Calculated properties

1. CaRu2Ge2 (space group Fddd), 99Ru Mössbauer spectrum: DFT-r2SCAN Ru isomer shift relative to Ru metal -0.38 mm/s, Ru Mössbauer quadrupole coupling constant e²qQ 0.71 mm/s, Ru-site Vzz 9.19 ×10²¹ V/m², Ru quadrupolar asymmetry parameter ηQ 0.01
2. YRu (space group P63/mmc), 99Ru Mössbauer spectrum: DFT-r2SCAN Ru isomer shift relative to Ru metal 0.40 mm/s, Ru Mössbauer quadrupole coupling constant e²qQ 0.77 mm/s, Ru-site Vzz 9.97 ×10²¹ V/m², Ru quadrupolar asymmetry parameter ηQ 0.00